In2La3Ba (space group No. 6)
functional: r2SCAN
formation energy: -0.45 eV per atom

PbAuLa (space group No. 194)
functional: r2SCAN
volume: 27.8 Å³ per atom

Ti3Sc (space group No. 194)
functional: r2SCAN
interband ε2 (0.5 eV): 49
interband ε2 (0.75 eV): 45
interband ε2 (1 eV): 34
interband ε2 (1.25 eV): 28
interband ε2 (1.5 eV): 30
interband ε2 (2 eV): 24

Zn2SrNa2S4 (space group No. 12)
functional: HSE06
calculated least direct gap: 3.33 eV
calculated band gap with spin-orbit coupling: 3.31 eV